| Compound | Case | Theory | Remark | Result |
|---|---|---|---|---|
| amorphous SiO2 with 4.1 × 10¹⁴ OH groups/cm² | reaction O-H* + O-Si(OH)3* → (O)2Si(OH)2* + H2O (condensation; following O-H* + SiCl4 → O-SiCl3* + HCl and then O-SiCl3* + H2O → O-SiCl2(OH)* + HCl and then O-SiCl2(OH)* + H2O → O-SiCl(OH)2* + HCl and then O-SiCl(OH)2* + H2O → O-Si(OH)3* + HCl; the grafted Si is bonded to one O of the surface), 1.45 nm² surface cell | transition-state theory on rev-vdW-DF2//r²SCAN+rVV10 | not checked against measurements; one patch of a glass that a learned potential made | barrier-crossing rate constant at 100 °C expressed as log10(k/s⁻¹) -1.8; barrier-crossing rate constant at 200 °C expressed as log10(k/s⁻¹) 1.1; barrier-crossing rate constant at 300 °C expressed as log10(k/s⁻¹) 2.9; barrier-crossing rate constant at 400 °C expressed as log10(k/s⁻¹) 4.2 |
| β-Si3N4(0001) with 6.0 NH2 and 6.0 NH per nm² | etch step (*N)2(*NH)SiF + HF(g) + HF(g) → (*N)2SiF2···*NH2 + HF(g) (HF adding across the Si-N back bond (to *NH), with a second HF as the proton's relay), 1.50 nm² cell | transition-state theory on r²SCAN+rVV10 | this method missed its lab check on barriers; a higher saddle may lie on the way; the products lie above the transition state | log10 of the unimolecular rate constant in s⁻¹ at 25 °C, adsorbed state to transition state -6.2; log10 of the unimolecular rate constant in s⁻¹ at 250 °C, adsorbed state to transition state 1.6; log10 of the unimolecular rate constant in s⁻¹ at 600 °C, adsorbed state to transition state 5.8 |
| α-Al2O3(0001), hydroxylated, 15.3 bridging OH groups/nm² | reaction O-AlH2(NEtMe2)* + H2O → O-AlH(OH)(NEtMe2)* + H2 (co-reactant's ligand exchange; following O-H* + AlH3(NEtMe2) → O-AlH2(NEtMe2)* + H2; the grafted Al is bonded to one O and one OH of the surface), surface cell area 1.37 nm² | transition-state theory on rev-vdW-DF2//r²SCAN+rVV10 | r2SCAN+rVV10 missed its lab check on barriers; other bonds change too | log10 of the rate coefficient in s⁻¹ for crossing the barrier out of the adsorbed state at 400 °C 10.0 |
| H-terminated Ge(110) (one H per surface Ge atom) | etch step (*Ge)(*GeH)2Ge(OH) + H2O(g) + H2O(g) → (*Ge)(*GeH)Ge(OH)2 + *GeH2 + H2O(g) (H2O breaking the Ge-Ge chain bond, with a second H2O as the proton's relay), 1.36 nm² supercell | transition-state theory on RPBE//r²SCAN+rVV10 | r2SCAN+rVV10 missed its lab check on barriers; a lower path may exist | common logarithm of the rate coefficient in s⁻¹ for crossing the barrier from the adsorbed state at 25 °C -32.4; common logarithm of the rate coefficient in s⁻¹ for crossing the barrier from the adsorbed state at 250 °C -13.7 |
| NH2- and H-covered AlN(10-10), each outermost Al bearing one NH2 and each outermost N one H | reaction N-AlMe(OiPr)* + NH2 → N-Al(NH2)(OiPr)* + Me (ligand's substitution by a radical; following N-H* + AlMe2(OiPr) → N-AlMe(OiPr)* + CH4; the grafted Al is bonded to one N and one NH2 of the surface), surface cell area 0.93 nm² | transition-state theory on ωB97M-V//r²SCAN+rVV10 | not checked against measurements | log10 of the rate coefficient in s⁻¹ for crossing the barrier out of the adsorbed state at 300 °C 0.5; log10 of the rate coefficient in s⁻¹ for crossing the barrier out of the adsorbed state at 400 °C 2.2 |